Formula; Case; Functional; Remark; Shortest Sn-S bond distance (Sn coordination number 5) [Å]; Maximum Sn–S bond length for Sn with coordination number 5 [Å]
SnS monolayer (SnS structure type); at -1% biaxial strain, uniform polarization reversal at fixed lattice, at the transition state; r²SCAN+rVV10; not checked against measurements; 2.55; 3.17